{"compound": "monoclinic ZnPbLi₂O₄", "space_group": "P2/m, No. 10", "method": "r²SCAN+rVV10", "theoretical density [g/cm3]": 6.98, "energy relative to competing phases [meV per atom]": 40, "cohesive energy Ec [eV/atom]": 4.03}
{"compound": "trigonal Cd₂HfB", "space_group": "P3̄m1, No. 164", "method": "r²SCAN", "Wulff-averaged surface energy [J/m^2]": 1.11, "area fraction of the dominant facet family in the Wulff shape [%]": 43, "Wulff shape flatness": 1.71, "elongation of the equilibrium crystal shape": 1, "sphericity (Wulff construction)": 0.87, "5 nm particle formation energy [eV/atom]": -0.257}
{"compound": "ZrO2: monoclinic ZrO2 with 2 C and 1 Y added, and 1 Zr removed, in charge state −1, structure 2a2569", "method": "PBEsol", "energy referenced to the starting point [eV]": 0.15}
{"compound": "monoclinic Hf₃N₄", "space_group": "C2/m, No. 12", "method": "r²SCAN", "net magnetization [Bohr magnetons per atom]": 0.00}
{"compound": "tetragonal OsSmSi₃", "space_group": "I4mm, No. 107", "system": "interstitial H", "method": "r²SCAN", "remark": "4f moments left out", "H binding energy (one added atom) [eV]": -0.38, "volume change on inserting one H atom [Å3]": 2.4, "total magnetic moment of the cell with one extra H atom relative to the pristine cell [μB]": 0.00}
{"compound": "rhombohedral PbLiF₃", "space_group": "R3m, No. 160", "system": "(101̄1) slab", "method": "r²SCAN", "remark": "may be polar", "surface formation energy [J/m^2]": 0.66}
{"compound": "orthorhombic AlCuMg", "space_group": "Imma, No. 74", "method": "r²SCAN", "theoretical density [g/cm3]": 4.10, "energy relative to competing phases [meV per atom]": 10, "cohesive energy Ec [eV/atom]": 3.27, "DOS(EF) [per eV per atom]": 0.20}
{"compound": "GaAs doped to 10^19.8 cm⁻³ with beryllium and grown at 800 °C with the anion chemical potential a fraction 0.55 of the way from the anion-poor to the anion-rich limit", "method": "r²SCAN", "remark": "in holes, at the solubility limit", "log₁₀(doping limit/cm⁻³)": 20.66}